dissociation of adsorbed (CH<sub>3</sub>)<sub>3</sub>CNH<sub>2</sub> into adsorbed CH<sub>3</sub>C(CH<sub>2</sub>)(CH<sub>3</sub>)NH<sub>2</sub> and H on Cl-precovered Ru(0001) (5.9 Cl atoms per nm²), surface cell area 1.02 nm² by harmonic transition-state theory on RPBE//rev-vdW-DF2 (remark: may be too fast, as any rise to the separated fragments isn't counted) -> log10 of the forward rate constant in s⁻¹ (200 °C) -0.1, log10 of the forward rate constant in s⁻¹ (300 °C) 2.0, log10 of the forward rate constant in s⁻¹ (400 °C) 3.5
4H-SiC, N<sub>C</sub>-Mg<sub>Si</sub> pair, 4H polytype, charge +1, spin 1, on the hexagonal site of C and the quasi-cubic site of Si, about Cs symmetry, nucleus: Si with 4 C at 1.87 to 1.90 Å, 1.87 Å from the atom with the most spin, mean of 2 alike by PBEsol on HSE06 geometries -> net spin on the atom (in its Voronoi cell) 0.012 electrons
the aqueous equilibrium [Sc(C6H5O2)(H2O)6]²⁺ ⇌ [Sc(C6H4O2)(H2O)4]⁺ + 2 H2O + H⁺, ligand, in any protonation state: catecholate by ωB97M-V/SMD//B3LYP-D4 with no outer waters and a literature proton hydration energy (remark: this method missed its lab check; the method's mean absolute error on like measurements is 4.1 log units) -> pKa at 25 °C -4.2, standard Gibbs energy of reaction at 25 °C -23.9 kJ/mol
hydroxylated (-111) face of monoclinic-phase HfO<sub>2</sub> bearing 2.3 terminal and 2.3 bridging OH groups per square nanometer, surface Hf atom (bonded to 6 O, and to Cl of the adsorbate; 1.9 Å below the adsorbate-free surface's top heavy atom; one of 2 alike) beside reacted PCl3 (split into Cl2P (on Hf and O) and Cl (on Hf)), 0.76 nm⁻² coverage by PBEsol ΔSCF on r²SCAN+rVV10 geometries (remark: its lab check passed, but had no case like this; other products may be lower; less sure for a transition metal in a compound) -> core-level Hf 4f7/2 binding-energy shift (relative to the substrate's own line) 0.02 eV
a-InGaZnO<sub>4</sub> at a low density of 4.75 g/cm³, O atom (neighbours Ga at 1.85 Å (which has 4 O), Ga at 1.91 Å (4 O), In at 2.32 Å (6 O); 3.11 Å from the defect) at an O vacancy with one H 4.1 Å away (charge 0; as H on metal; the missing O was bonded to 1 In and 2 Ga; the metals nearest to the vacant site are In at 1.7 Å, Ga at 2.3 Å, Zn at 2.3 Å, Zn at 3.8 Å and Ga at 3.8 Å) by LAK on r²SCAN geometries (remark: not checked against measurements; a learned potential made the glass; this form is never the stable one in HSE06) -> isotropic ¹⁷O hyperfine coupling -75.9 MHz, principal ¹⁷O hyperfine value (smallest in size) -65.1 MHz, principal ¹⁷O hyperfine value (middle in size) -65.8 MHz, principal ¹⁷O hyperfine value (largest in size) -96.8 MHz
homogeneous gas-phase addition reaction MoO<sub>2</sub>(acac)2 + CH<sub>3</sub>OH → MoO(CH<sub>3</sub>O)(acac)2(OH), acac: acetylacetonate by ωB97X-V -> H-O distance (broken bond, in the product) 3.73 Å, H-O Mayer bond order (broken bond, in the product) 0.00, Mo-O distance (new bond in the product) 1.84 Å, Mo-O Mayer bond order (new bond in the product) 1.05, H-O distance (new bond in the product) 1.01 Å, H-O Mayer bond order (new bond in the product) 0.85
atomic Ni on a single PtSe<sub>2</sub> sheet (1T polytype, isolated adatom) by r²SCAN+rVV10 -> distance to the nearest Se atom (at its lowest site) 2.24 Å, height above the clean surface's outermost atom (at its lowest site) 0.22 Å, Bader charge (at its lowest site) 0.38 e, magnitude of its Hirshfeld spin moment (at its lowest site) 0.00 μB
Ta<sub>4</sub>N<sub>3</sub> in No. 139, Sn<sub>N</sub> defect, vacancy-ordered rock-salt structure, lowest-energy inequivalent site by optB86b-vdW on r²SCAN geometries (remark: not checked against measurements) -> solution energy (against bulk Sn and N2) 10.35 eV